First-principles data

* Si adsorbed on free-standing monolayer 1T-SnS2: rev-vdW-DF2 (remark: depends on the cell's size; the same atoms are lower as another defect; not checked against measurements) binding energy of the free neutral atom to the sheet (positive if bound) 3.50 eV
* interstitial Pd inside the layer in free-standing monolayer 2H-MoSe2: r2SCAN+rVV10 (remark: the same atoms are lower as another defect; not checked against measurements) binding energy of the free neutral atom to the sheet (positive if bound) -0.51 eV